First-principles data

Al2 Ge1 S1 in Pna2₁ was studied in HSE06, where its computed band gap equals 2.18 eV.

Within r2SCAN, Mo1 Ta1 in Cmmm is found to have a formation energy of -0.11 eV per atom.

BaCrReO6 in P312 was studied in r2SCAN (remark: without LO-TO splitting), where its highest zone-center phonon equals 802 cm⁻¹.

Within Boltzmann equation in the hybrid HSE06, Ba1 O9 Si3 Ti1 in P6̄c2 (temperature: 300) is found to have a mean lattice thermal conductivity at 300 K by the Boltzmann equation in HSE06 of 3.10 W/(m K), a lattice thermal conductivity in its worst direction at 300 K by the Boltzmann equation in HSE06 of 2.45 W/(m K), a ratio of the best direction's lattice thermal conductivity to the worst's at 300 K by the Boltzmann equation in HSE06 of 1.79, a mean width of the phonons, as a share of their frequency, at 300 K by the Boltzmann equation in HSE06 of 1.90 % and a share of the lattice thermal conductivity that is tunnelling between modes at 300 K by the Boltzmann equation in HSE06 of 17.00 %.